Computed values

tetragonal LiAu₂SbS₄ [No. 82]; SOGGA11; enthalpy of formation -0.03 eV per atom
monoclinic MnTe₅ [No. 10]; HSE06 hybrid DFT; enthalpy of formation -0.15 eV per atom
cubic NbRuAs [No. 216]; DFT-LDA; enthalpy of formation -0.49 eV per atom
orthorhombic HfZr₂TiN₄ [No. 25]; MS2; enthalpy of formation -1.78 eV per atom